With r²SCAN with HSE06 band edges, we obtain for substitutional Br on the S site in IrSbS in Pbca, no. 61 (at the chemical potential limit most favorable to the defect) (remark: further charges may be stable) a ΔE<sub>f</sub>(q = +1) with the Fermi energy at the VBM of 0.54 eV and a ΔE<sub>f</sub>(q = 0) with the Fermi energy at the VBM of 2.51 eV.